DFT-PBE predicts that the (100) surface of LuCoMnSi2 [No. 119] (3.9 Å thin film) has a workfunction of 4.01 eV.
rev-vdW-DF2 predicts that the (010) surface of TaW [No. 10] (6.8 Å thin film) has a workfunction of 4.97 eV.